Crystal, Symmetry, Method, VRH shear modulus G [GPa], Young's modulus (Voigt–Reuss–Hill average) [GPa], Elastic stiffness c11 [GPa], Elastic stiffness c12 [GPa], Elastic stiffness c13 [GPa], Elastic stiffness c33 [GPa]
PtCu15, P-6m2, EAM (force field), 47.05, 124.9, 202.4, 105.0, 58.77, 238.7